crystal & system & method & remark & quadrupole coupling eQVzz/h of ⁷⁵As [MHz] & net spin on the atom (in its Voronoi cell) [electrons] \\
\hline
GaAs & substitutional Pt impurity at the Ga site, charge 0, spin 3/2, about Td symmetry, nucleus: As with 1 Pt at 2.44 Å and 3 Ga at 2.45 to 2.46 Å, 2.44 Å from the atom with the most spin, mean of 4 alike & PBEsol on HSE06 geometries & the ground state is unsure & 11.4 & 0.222 \\